Simulation summary

CH₂C(C)C(CH₂)O adsorbed on the Ru(10-11) surface / rev-vdW-DF2 / smallest bond length between C of the adsorbate and Ru of the surface 2.12 Å / smallest bond length between O of the adsorbate and Ru of the surface 2.09 Å / longest C-C bond length in the adsorbate 1.49 Å / r(C–O) within the adsorbate 1.37 Å